Relaxed structures from a DFT study of the gas-phase silylation Co(Me-amd)2 + SiH4 → Co(Me-amd)(SiH3) + HMe-amd; HMe-amd: N,N'-dimethylacetamidine, Me-amd: N,N'-dimethylacetamidinate

They can include metastable forms and fragments. Learned potentials proposed many of the starting structures.

The products' complex (8 C, 1 Co, 22 H, 4 N and 1 Si atoms, quartet), relaxed in ωB97X-D3(BJ):
36
pbc="F F F"
Co 0.547 -0.229 0.398
C -0.37 -2.939 -3.289
H 0.199 -3.823 -2.971
H -1.41 -3.255 -3.477
H 0.064 -2.579 -4.236
N -0.283 -1.955 -2.23
C -0.842 -0.726 -2.247
C -1.714 -0.415 -3.437
H -1.127 -0.498 -4.364
H -2.141 0.591 -3.383
H -2.536 -1.143 -3.502
N -0.615 0.093 -1.268
C -1.25 1.409 -1.24
H -0.91 1.932 -0.337
H -0.967 2.027 -2.109
H -2.35 1.337 -1.197
C 2.159 2.548 1.328
H 1.767 3.57 1.49
H 2.899 2.348 2.128
H 2.709 2.558 0.376
N 1.116 1.552 1.261
C 0.307 1.314 2.289
C 0.354 2.13 3.557
H 1.305 1.942 4.08
H -0.471 1.888 4.237
H 0.319 3.204 3.321
N -0.504 0.282 2.087
C -1.413 -0.21 3.095
H -2.164 0.543 3.402
H -0.9 -0.565 4.009
H -1.968 -1.067 2.685
Si 2.147 -2.054 0.285
H 3.413 -1.743 -0.465
H 2.628 -2.595 1.598
H 1.678 -3.308 -0.429
H 0.323 -2.162 -1.445
